DFT results

gaseous Pt(OH)(hfac), name: (hexafluoroacetylacetonato)(hydroxo)platinum
functional: ωB97M-V//ωB97X-D3(BJ)
proportion of Pt 5d character in the extra electron's orbital in the optimised anion structure: 49 %
proportion of Pt 6s character in the extra electron's orbital in the optimised anion structure: 31 %
proportion of O 2p character in the extra electron's orbital in the optimised anion structure: 15 %
r.m.s. radius of the attached electron's orbital in the geometry-optimised anion: 1.6 Å